Calculated properties

[LaCl(OH)(H2O)7]⁺(aq), capped square antiprismatic, singlet by B3LYP-D4/C-PCM with no outer waters -> bond length from La to Cl 3.019 Å, bond length from La to hydroxide 2.460 Å, shortest bond length from La to water 2.645 Å, longest bond length from La to water 2.832 Å